Compound & System & Method & Remark & Change in ionization potential relative to the bare film (from the bulk VBM, averaged over both surfaces) [eV] \\
\hline
free-standing ($\bar{1}$01) slab of monoclinic (P21/c) ZrO$_2$ with 8 cation layers & adsorbate density 3 H$_2$O/35 Å² on each face & one-shot HSE06 on r²SCAN+rVV10 orbitals and geometries & not checked against measurements; sensitive to the arrangement of H & -0.28 \\